Computed values

As measured, Cr (Im-3m) has a mean surface energy of 2.3 J/m² (at the melting point). MACE-MPA-0 (machine-learned potential) gives a (311) slab of α-Cr (11.5 Å thick film) a surface energy per unit area of 3.71 J m-2.